Computed values

We ran r2SCAN+rVV10 on NbZn4 [R-3m, #166] and found that its calculated energy gap is 0.00 eV.